DFT results

LaPdAuGe2, (100) thin film, approximately 9 Å thick, indexed in the ordered unit cell, with Ag on the outermost Au sites by DFT-PBEsol => mean distance to the nearest neighbour 2.637 Å, height between the outermost atoms 6.856 Å, distance from a replaced site to the nearest atom of the rest of the film 2.607 Å
Ba2CaTeO6, (110) thin film, thickness ≈ 12 Å, S substituted for the outermost O by DFT-PBEsol => mean distance to the nearest neighbour 2.158 Å, height between the outermost atoms 13.00 Å, distance from a replaced site to the nearest atom of the rest of the film 2.768 Å
AuAg8(110) surface [#139], 12.2 Å thick layer by DFT-r2SCAN => mean distance to the nearest neighbour 2.879 Å, distance between the film's outermost nuclei 10.19 Å, shortest distance between two atoms 2.868 Å
TiNb3Ga2, (010) thin film, approximately 13 Å thick, indexed in the ordered unit cell, with Al on the outermost Ga sites by DFT-PBEsol => mean distance to the nearest neighbour 2.751 Å, height between the outermost atoms 10.78 Å, distance from a replaced site to the nearest atom of the rest of the film 2.757 Å
ZrMoSi(001) surface [#62], 12.3 Å thick layer by DFT-r2SCAN => mean distance to the nearest neighbour 2.588 Å, distance between the film's outermost nuclei 10.71 Å, shortest distance between two atoms 2.494 Å
ScCo2(10-10) surface [#194], 8.2 Å thick layer by DFT-r2SCAN => mean distance to the nearest neighbour 2.504 Å, distance between the film's outermost nuclei 7.171 Å, shortest distance between two atoms 2.303 Å
CaCu2As2(100) surface [#129], 8.2 Å thick layer by DFT-r2SCAN => mean distance to the nearest neighbour 2.537 Å, distance between the film's outermost nuclei 6.924 Å, shortest distance between two atoms 2.386 Å
Sc2Ru3Al [Cmmm], (100) surface, 6.5 Å film by DFT-r2SCAN => mean distance to the nearest neighbour 2.648 Å, distance between the film's outermost nuclei 4.360 Å, shortest distance between two atoms 2.614 Å
ZrAg2In(110) surface [#99], 6.8 Å thick layer by DFT-r2SCAN => mean distance to the nearest neighbour 2.840 Å, distance between the film's outermost nuclei 5.094 Å, shortest distance between two atoms 2.761 Å
NbRu2NiAl2 [Amm2], (010) surface, 4.2 Å film by DFT-r2SCAN => mean distance to the nearest neighbour 2.520 Å, distance between the film's outermost nuclei 2.257 Å, shortest distance between two atoms 2.493 Å
hexagonal Gd2O2S(10-11) surface, 5.9 Å thick layer by DFT-PBEsol => mean distance to the nearest neighbour 2.239 Å, distance between the film's outermost nuclei 4.576 Å, shortest distance between two atoms 2.091 Å
Mg2RhSi [P63/mmc], (10-10) surface, 10.8 Å film by DFT-r2SCAN => mean distance to the nearest neighbour 2.543 Å, distance between the film's outermost nuclei 9.540 Å, shortest distance between two atoms 2.313 Å
NaClF2(10-10) surface [#166], 7.5 Å thick layer by DFT-PBEsol => mean distance to the nearest neighbour 1.940 Å, distance between the film's outermost nuclei 7.678 Å, shortest distance between two atoms 1.762 Å
Ga, (010) thin film, thickness ≈ 12 Å, Al substituted for the outermost Ga by DFT-PBEsol => mean distance to the nearest neighbour 2.720 Å, distance from a replaced site to the nearest atom of the rest of the film 2.872 Å
HfZrSn2S8(100) surface [#119], 12.5 Å thick layer by DFT-HSE06 => mean distance to the nearest neighbour 2.436 Å, distance between the film's outermost nuclei 11.67 Å, shortest distance between two atoms 2.375 Å
Au8CuIn2 [Immm], (001) surface, 17.7 Å film by DFT-r2SCAN => mean distance to the nearest neighbour 2.786 Å, distance between the film's outermost nuclei 16.14 Å, shortest distance between two atoms 2.717 Å